Calculated properties

Zr2AlN (R-3m) was studied in PET-OMAD-S (machine-learned potential), where its cell volume per atom equals 16 Å3/atom.
Within r2SCAN-L, NbVO4 (Cmcm, no. 63) (remark: doubtful: it includes the strain energy of another functional's geometry) is found to have a formation energy referenced to the Cmcm phases of VO2 and NbO2 of -71.3 meV/atom.